Ba<sub>2</sub>CuSi (R3m, #160) (on the lattice of Ba2PtSi) was studied in SCAN, where its density of states within about 0.2 eV of the Fermi level equals 0.668 states/eV per atom and its mean Fermi velocity equals 3.195 10⁵ m/s. Within OFR2, N<sub>6</sub>Nb<sub>5</sub>Zr (R32, #155) is found to have a volume of 11.0 Å³/atom.